DFT results

| crystal | case | method | energy relative to the unstrained structure [meV atom⁻¹] | average in-plane stress (tensile positive) [GPa] |
|---|---|---|---|---|
| WZ AlAs | (0001)-plane biaxial strain: +3% | SCAN | 21.36 | 4.792 |